Computed values

compound; symmetry; case; experimental value; functional; result
trigonal AlBN2; P3m1; Si substitutional on B (Si_{B}), 1/9 substitution; -; DFT (PBEsol); "a 2.870 Å; c-axis lattice parameter 4.711 Å; avg. dopant–NN distance 1.775 Å; ΔV_atom/V_atom 2.363 %"
trigonal TaSi3C4; P3m1; N substitutional on C (N_{C}) (site 2 of 8), 4.17% N doping; -; r2SCAN meta-GGA; "a 3.131 Å; c-axis lattice parameter 21.16 Å; average nearest-neighbor distance at the 4-coordinate dopant site 2.020 Å; ΔV_atom/V_atom -0.354 %"
monoclinic HfZrTiN3; C2; O substitutional on N (O_{N}) (site 2 of 3), 1/15 substitution; -; r2SCAN meta-GGA; "a 5.466 Å; unit-cell parameter b 9.501 Å; c-axis lattice parameter 3.162 Å; average nearest-neighbor distance at the 6-coordinate dopant site 2.336 Å; ΔV_atom/V_atom 0.234 %"
monoclinic PtPd3Ge2Si2; Pm; Sn substitutional on Ge (Sn_{Ge}) (site 1 of 2), 25% Sn doping; -; r2SCAN meta-GGA; "a 5.733 Å; unit-cell parameter b 3.603 Å; c-axis lattice parameter 6.207 Å; average nearest-neighbor distance at the 8-coordinate dopant site 2.745 Å; ΔV_atom/V_atom 2.900 %"
PbCl2-type tin dichloride; -; Al substitutional on Sn (Al_{Sn}), 12.5% Al doping; -; rev-vdW-DF2; "a 7.866 Å; unit-cell parameter b 4.191 Å; c-axis lattice parameter 9.475 Å; average nearest-neighbor distance at the 7-coordinate dopant site 2.794 Å; ΔV_atom/V_atom 0.510 %"
cubic copper diselenide; -; -; a = 6.116 Å (krutaite); DFT (PBE); "a 6.176 Å; crystallographic density Dx 6.246 g/cc; ⟨dNN⟩ 2.442 Å; shortest nearest-neighbor distance 2.367 Å"
pyrite palladium diselenide; -; Cu substitutional on Pd (Cu_{Pd}), 1/8 substitution; -; DFT (PBEsol); "a 6.140 Å; average nearest-neighbor distance at the 6-coordinate dopant site 2.549 Å; ΔV_atom/V_atom -0.621 %"
diamond-cubic germanium; -; B on a lattice site (B_{Ge}), 1/32 substitution; -; DFT (PBE); "a 5.698 Å; average nearest-neighbor distance at the 4-coordinate dopant site 2.155 Å; ΔV_atom/V_atom -3.561 %"
rhombohedral Zr3Sn3N8; R-3m; -; -; r2SCAN meta-GGA; "a 6.423 Å; c-axis lattice parameter 15.86 Å"
Cd2HgSeTe2; P3m1; -; -; DFT (PBEsol); "a 4.508 Å; c-axis lattice parameter 11.01 Å; crystallographic density Dx 6.508 g/cc; ⟨dNN⟩ 2.727 Å; shortest nearest-neighbor distance 2.641 Å"
monoclinic TiSnSe4; P2/m; Bi substitutional on Se (Bi_{Se}) (next to 1 Sn and 2 Ti), 1/16 substitution; -; r2SCAN+D3(BJ); "a 6.305 Å; unit-cell parameter b 3.783 Å; c-axis lattice parameter 6.601 Å; average nearest-neighbor distance at the 3-coordinate dopant site 2.857 Å; ΔV_atom/V_atom 7.320 %"
Hg3Zn3Se3Te2S; #157; substitutional B on the Zn site, 1 in 9; -; r2SCAN meta-GGA; "a 7.276 Å; c-axis lattice parameter 7.021 Å; average nearest-neighbor distance at the 4-coordinate dopant site 2.209 Å; ΔV_atom/V_atom -1.273 %"
tetragonal CaPbTi2O6; P4mm; Ba substitutional on Pb (Ba_{Pb}), 1/4 substitution; -; DFT (PBE); "a 3.817 Å; c-axis lattice parameter 9.197 Å; average nearest-neighbor distance at the 8-coordinate dopant site 2.776 Å; ΔV_atom/V_atom 0.267 %"
rhombohedral C3Si; R3m; -; -; DFT (PBE); "a 2.839 Å; c-axis lattice parameter 14.08 Å; crystallographic density Dx 3.250 g/cc; ⟨dNN⟩ 1.649 Å; shortest nearest-neighbor distance 1.540 Å"
monoclinic ordered Ta0.5Nb0.5C; C2/m; -; -; DFT (PBEsol); "a 13.69 Å; unit-cell parameter b 3.149 Å; c-axis lattice parameter 6.287 Å; crystallographic density Dx 11.25 g/cc; ⟨dNN⟩ 2.212 Å; lattice parameter β (conventional cell) 103.3 °"
cubic CsO4Cl; F-43m; -; a = 7.97 Å (cubic, high-temperature phase, above 220 C); DFT (PBE); a 8.104 Å